Computed values

Formula & Space group & Method & Result \\
\hline
GdMnRuPb2 & I-4m2 & PBEsol & crystal density 11.06 g cm⁻³; nearest-neighbor distance averaged over all atoms 2.793 angstrom; unit cell dimension a 4.165 angstrom; unit-cell parameter c 12.59 angstrom; average Pb-site bond length (5 nearest neighbors) 2.726 angstrom \\
PdCu6Al7 intermetallic & P2/m, monoclinic & r2SCAN & bulk elastic modulus 140 GPa \\